Crystal, Case, Method, Remark, Result
"α-cristobalite SiO2(101) with 4.9 single silanols per nm², after replacing 3.7 OH per nm² by Cl", 1.63 nm² cell, r2SCAN+rVV10, -, "avg. Bader partial charge, added Cl on 1 Si -0.78 e; mean Cl-Si bond length for added Cl bonded to 1 Si 2.027 Å"
Ti at the coincidence interface of Ru(0001) with Ti-terminated TiN(111), "one solute atom per 1.01 nm², matched at 16:13 surface cells, rotated by 13.9°, TiN strained by 0.3% and 0.3%", RPBE, "the same calculation in r2SCAN missed its lab check; an idealized interface, with no sites tried inside the TiN; the conductor would break within itself first", "Rice-Wang embrittlement energy per solute atom, signed negative for embrittlers and positive for cohesion enhancers, solute ending up on the TiN fracture surface 1.84 eV"